First-principles data

Calculations on a Sn atom (bonded to 4 F, and to 2 O of the surface) of intact adsorbed SnF4 on hydroxyl-covered (0001) face of alpha-Al2O3 bearing 15.3 bridged OH groups per square nanometre (adsorbed at a surface density of 0.73 × 10¹⁴ per cm²) with r²SCAN+rVV10 (remark: at best metastable, as a reacted form is lower; a bond of the surface opens) yield a min. Sn-F bond distance of 1.91 Å, a largest bond length d(Sn–F) of 1.98 Å, a length of the shortest bond from tin to surface oxygen of 2.15 Å, a longest Sn–O bond length to the surface of 2.17 Å and a height h above the top non-H atom of the adsorbate-free slab of 2.1 Å.